Calculated properties

When F on O's site next to interstitial H in HfZrO4 (Pc) (polar orthorhombic phase, Hf and Zr in alternate (001) planes, charge +1, spin 1/2, on the O site with 1 Hf and 2 Zr at a mean 2.11 Å, about C1 symmetry, nucleus: Zr with 7 O at 2.07 to 2.21 Å, 3.34 Å from the atom with the most spin) is calculated with PBEsol on HSE06 geometries (remark: hardly checked against measurements for such a metal; this charge is never the stable one; the orbital term is left out, and may be large; the isotropic part lacks core polarization), the axial hyperfine parameter b of ⁹¹Zr (defined by A∥ = a + 2b) is -3.91 MHz.

When H at an interstitial site next to H at an interstitial site in monoclinic ZrO2 (P2_1/c) (charge +1, spin 1/2, about C1 symmetry, nucleus: Zr with 7 O at 2.07 to 2.27 Å, 3.25 Å from the atom with the most spin) is calculated with PBEsol on HSE06 geometries (remark: hardly checked against measurements for such a metal; this charge is never the stable one; the orbital term is left out, and may be large; the isotropic part lacks core polarization), the axial hyperfine parameter b of ⁹¹Zr (defined by A∥ = a + 2b) is -5.28 MHz.